DFT results

crystal	space group	case	theory	result
Hf₅Ge₃	P6₃/mcm	-	HSE12s	mean density of states in a window of roughly ±0.4 eV centred on EF 0.392 states/eV per atom
PdAu2In	I-4m2	-	SCAN+rVV10	mean density of states in a window of roughly ±0.4 eV centred on EF 0.348 states/eV per atom
Eu2Zn4SiGe3	Amm2	-	r2SCAN	mean density of states in a window of roughly ±0.4 eV centred on EF 0.525 states/eV per atom; degree of spin polarisation around EF 53.92 %; highest spin moment of any atom 6.504 μ_B
AgCu₂O₄	P1̄	-	r2SCAN	mean density of states in a window of roughly ±0.4 eV centred on EF 0.432 states/eV per atom
Rh₄CuAl₃	Pmmm	substitutional Ni on the Cu site, 1 out of 4	optB86b-vdW	mean density of states in a window of roughly ±0.4 eV centred on EF 0.464 states/eV per atom
NbMo4SSe9	-	neutral Se vacancy (site 2 of 5) in a sheet, 30-atom cell	r²SCAN+SOC	mean density of states in a window of roughly ±0.4 eV centred on EF 0.425 states/eV per atom
Pt5Se8Te2	P3m1	-	PBEsol	mean density of states in a window of roughly ±0.4 eV centred on EF 0.327 states/eV per atom
Sr₂TiOsO₆	Fm3̄m	neutral O vacancy, 40-site supercell	r²SCAN+D3(BJ)	mean density of states in a window of roughly ±0.4 eV centred on EF 0.499 states/eV per atom
LaYAl₂	Fm3̄m	-	PBEsol	mean density of states in a window of roughly ±0.4 eV centred on EF 0.458 states/eV per atom
Pd₃In₇	Im3̄m	substitutional Bi on the Pd site, 1 out of 12	AM05	mean density of states in a window of roughly ±0.4 eV centred on EF 0.296 states/eV per atom
ZrTaV₂Ge₂	P4mm	neutral Ta-on-vanadium antisite defect, 24-site supercell	HSE06	mean density of states in a window of roughly ±0.4 eV centred on EF 0.312 states/eV per atom
Ba₂AgIn₃Sn₄	C222	-	PBEsol	mean density of states in a window of roughly ±0.4 eV centred on EF 0.372 states/eV per atom